First-principles data

With HSE06 on r2SCAN geometries, we obtain for an O atom (bonded to 1 In, 2 Ga and 1 Zn; 3.48 Å from the defect) at an O vacancy holding one H (charge +1; as H on metal; the missing O was bonded to 2 In and 1 Ga; nearest metals In at 2.0 Å, Ga at 2.0 Å, In at 2.1 Å, Ga at 3.0 Å and In at 3.5 Å) in amorphous InGaZnO4 of low density (5.24 g/cm³) (remark: such values missed their lab check; a learned potential made the glass) a nuclear quadrupole coupling constant C_Q of ¹⁷O of 2.74 MHz.